r²SCAN-D4//PBE0-D3(BJ) predicts that the gas-phase reaction SiCl3N(C(CH3)(NCH(CH3)2))(CH(CH3)2) → CH3CH(CH3)NC(CH3)NC(CH3)CH3 + SiHCl3 (remark: not checked against measurements) has a reaction enthalpy at 298 K of 161.4 kJ/mol.
LAK on r²SCAN geometries gives an O atom (bonded to 3 Ga; 2.85 Å from the defect) at an O vacancy (charge 0; the missing O was bonded to 1 Ga and 2 Zn; nearest metals Ga at 1.4 Å, Zn at 1.6 Å, Zn at 2.2 Å, Ga at 3.1 Å and Ga at 3.5 Å) in amorphous gallium-zinc oxide (1:1 Ga:Zn) (remark: such values missed their lab check; a learned potential made the glass) a nuclear quadrupole coupling constant C_Q of ¹⁷O of -2.65 MHz.
PBEsol + Landauer transport predicts that the bcc Mo(110) / Si-terminated fluorite CoSi2(111) junction (listed from the bottom up, matched at 12:7 surface cells, strained by up to 1.7%, each crystal's close-packed rows turned from the last one's by 24°) (remark: the same calculation in r2SCAN missed its lab check on sharp joins of pure metals; an idealized interface) has an AR of 1.71 fΩ m², an average electron reflection coefficient, incident from the bottom Mo of 69.1 %, a mean electron reflection probability for incidence from the upper CoSi2 of 55.8 % and a G/A (Landauer) of 0.3648 ×10¹⁵ S/m².
HSE06 on r²SCAN geometries predicts that an In atom (bonded to 5 O; 3.69 Å from the defect) at an O vacancy holding two H (charge 0; as two H on metals; the missing O was bonded to 2 Ga and 1 Zn; nearest metals Zn at 1.9 Å, Ga at 1.9 Å, Ga at 2.1 Å, Ga at 3.0 Å and Ga at 3.1 Å) in a-In–Ga–Zn–O with cation ratio In:Ga:Zn = 1:1:4 (remark: such values missed their lab check, which had only other elements; a learned potential made the glass; includes a lasting rearrangement of the glass) has an indium-115 quadrupolar coupling C_Q of -210 MHz.